First-principles data

Ge(111):H (1 H per top Ge), etch step (*Ge)Ge(OH)3 + HCl(g) → *GeH + GeCl(OH)3(g) (HCl breaking the last Ge-Ge back bond), 1.25 nm² slab model by r²SCAN+rVV10 (remark: not checked against measurements) → adsorption energy before reaction (negative if bound) -0.46 eV, reaction energy (from the separated reactants to the separated products) 0.04 eV, reaction energy (from the separated reactants to the adsorbed products, before desorption) -0.27 eV, desorption energy of the gaseous product 0.31 eV
bixbyite In2O3, oxygen-hafnium pair (O_{i}–Hf_{In}), charge 0, spin 1/2, on the In site with 6 O at a mean 2.19 Å, about C1 symmetry, nucleus: O with 3 In at 2.11 to 2.23 Å and 1 Hf at 2.16 Å, 2.49 Å from the atom with the most spin by HSE06 (remark: this charge is never the stable one) → isotropic ¹⁷O hyperfine coupling a -6.87 MHz, axial ¹⁷O hyperfine coupling b (A∥ = a + 2b) -4.30 MHz, quadrupole coupling eQVzz/h of ¹⁷O -0.98 MHz, field-gradient asymmetry η 0.76, net spin on the atom (in its Voronoi cell) 0.022 electrons, net s spin on the atom (in its PAW sphere) 0.001 electrons
Si interstitial defect near the interface between SiO2 and the underlying Si3N4, 6.6 Å into a-Si3N4 from interface 2, q = +4: 4 N neighbours, q = -2: 1 H + 2 N + 1 Si neighbours by r2SCAN (remark: one site in one model; a metastable level in HSE06; its rebonding leaves an atom further out short of a bond; the defect moves or rebonds away from this site; not converged with the cell's size; the same calculation in HSE06 missed its lab check) → transition level above valence band of amorphous Si3N4 (+2/+1) 1.43 eV, transition level above valence band of amorphous Si3N4 (+1/0) 1.16 eV
clean m-HfO2(-111), C atom (bonded to 3 H and C; one of 4 alike) of intact adsorbed Si(OEt)4, θ = 0.76 nm⁻² by r²SCAN ΔSCF on r²SCAN+rVV10 geometries (remark: its lab check passed, but had no case like this) → core-level C 1s binding energy (from the vacuum level of the adsorbate-free surface, calibrated to one measured line) 290.44 eV
(01-12)-oriented InF3 surface, ligand transfer F* + AlCl3 → Cl* + AlFCl2, which hands Cl to a top In atom (originally bonded to 6 F), A = 1.17 nm² per surface cell by rev-vdW-DF2//r²SCAN+rVV10 (remark: r2SCAN+rVV10 missed its lab check on barriers; a higher saddle may lie on the way; a lower path may exist; a more strongly bound state lies off this path) → overall barrier (largest rise from any state to a later one, desorption included) 1.63 eV
O3 adsorbed on hydroxylated α-Al2O3(1-102), with 4.1 terminal OH and 4.1 bridging OH per nm², molecular adsorbate, areal density 0.82 nm⁻² by r²SCAN+rVV10 → deformation energy of the surface 0.28 eV, deformation energy of the adsorbate 0.13 eV, interaction energy of the deformed adsorbate and surface -1.47 eV, nonlocal dispersion term of the adsorption energy -0.23 eV, zero-point energy change on adsorption 0.07 eV, highest harmonic wavenumber of the adsorbate 1272 cm-1
dissociation of adsorbed SiHOC(CH3)(CHC(CH3)(O)) into acac* and SiH* on Ru(10-11), acac: acetylacetonate by rev-vdW-DF2 (remark: not checked against measurements) → reaction energy (each species adsorbed separately) -0.87 eV
Lu-doped antipolar orthorhombic Pbca Hf0.5Zr0.5O2 with 6.25% Lu on the cation sites and 1.56% charge-compensating O vacancies on the O sites, lattice-matched to the polar phase's (001) plane under -2% biaxial strain, own minimum-energy orientation, cation disorder from a single Hf15Zr15Lu2O63 SQS by r²SCAN+rVV10 → volume per cation site 33.50 Å³, mean in-plane stress (positive if tensile) -0.2 GPa
BF3 on clean Pd(111), molecular adsorbate, areal density 0.95 nm⁻² by rev-vdW-DF2 (remark: the same calculation in r2SCAN+rVV10 missed its lab check) → adsorption energy (negative if bound) -0.21 eV
wurtzite GaN, sulfur-manganese pair (S_{N}–Mn_{Ga}), charge +1, spin 2, about Cs symmetry, nucleus: N with 4 Ga at 1.96 to 1.98 Å, 2.75 Å from the atom with the most spin by HSE06 → net p spin on the atom (in its PAW sphere) 0.013 electrons
polar orthorhombic (Pca21) ZrO2 with La on 6.25% of the cation sites and compensating vacancies on 1.56% of the O sites, (111) film at -1% biaxial strain, one quasi-random Zr30La2O63 cell, uniform polarization reversal with the polar and spacer layers swapping roles by HSE06 on r²SCAN+rVV10 geometries → calculated band gap (at the transition state) 5.07 eV
single Au impurity in carbon-doped silicon oxide (SiCOH) with 25% CH2 bridging, for q = 0, averaged over cells with only the lowest-energy site of each counted by r²SCAN+rVV10 on r²SCAN geometries (remark: not checked against measurements; the glass is a bond-switching model) → solution energy (against bulk Au) 3.01 eV, solution energy (against a free Au atom) -0.81 eV
CZr (Fm-3m), sodium at an interstitial site by optB86b-vdW on r²SCAN geometries (remark: not checked against measurements) → solution energy (against bulk Na) 7.69 eV
exit-channel complex of the protolysis AlH(CH3)2(g) + H2O2(g) → AlH(CH3)(OOH)(g) + CH4(g), multiplicity: singlet by ωB97M-V//ωB97X-D3(BJ) (remark: not checked against measurements) → enthalpy at 298 K relative to the separated reactants -160.5 kJ/mol
HfSiO4 (I41/amd), Si on Hf's site next to Si on Hf's site, charge 0, atom: Si with 5 O at 1.69 to 1.88 Å, part of the defect by HSE06 ΔSCF on r²SCAN geometries (remark: such values missed their lab check; the frozen core may make Si's shifts 10 to 20% too large) → core-level Si 2p binding-energy shift (relative to the perfect crystal) 1.90 eV
amorphous In-Ga mixed oxide with a molar In-to-Ga ratio of 3:1, O atom (neighbours In at 2.07 Å (which has 6 O), In at 2.09 Å (6 O), In at 2.19 Å (6 O)), quenched sample no. 8, free of defects, convolved with a 1 eV broadening function, energies calibrated on the observed peak of ZnO by LAK with a full core hole on r²SCAN geometries (remark: not checked against measurements; a learned potential made the glass) → peak cross-section of the O K-edge absorption (1st of 4 peaks) 0.80 Mb, peak cross-section of the O K-edge absorption (2nd of 4 peaks) 0.72 Mb, peak cross-section of the O K-edge absorption (3rd of 4 peaks) 0.40 Mb, peak cross-section of the O K-edge absorption (4th of 4 peaks) 0.41 Mb